compound, symmetry, case, method, remark, EA [eV], experimental value
Zn2PBr, R3m, "sheet, 2 layers", r²SCAN, -, 3.80, -
wurtzite AlP, "P63mc, No. 186", "(11-20) face, 11.6 Å film", PBE+D3, -, 3.80, -
Ga4InAs3Sb2, "Cm, No. 8", "(010) face, 8.4 Å film", LDA, -, 4.05, -
GeBiSbTe4, "R3m, No. 160", "atomically thin sheet, 2 layers", HSE, doubtful, 4.12, -
BaSnS2, P21/c, "(010) surface, 18.0 Å film", HSE06@PBE, -, 1.73, -
InS, R3m, "sheet, 1 layer", PBE+D3(BJ), -, 4.54, -
Si3Ge2Sn, "Imm2, No. 44", "(100) face, 8.0 Å film, hydrogen-capped", HSE, -, 3.24, -
wurtzite HgTe, P63mc, "(10-10) surface, 16.0 Å film", HSE, -, 4.45, HgTe (F-43m): electron affinity = 5.5 eV
AlTaO4, I41md, "(110) surface, 4.6 Å film", LDA, -, 4.45, -
Mg3ICl5, P31m, "sheet, 1 layer", r²SCAN+rVV10, -, 1.71, -
AlIn4As2Sb3, "Cm, No. 8", "(010) face, 6.7 Å film", PBE+D3(BJ), -, 4.39, -
monoclinic InGaO3, C2/m, "(100) surface, 6.4 Å film", LDA, -, 5.23, -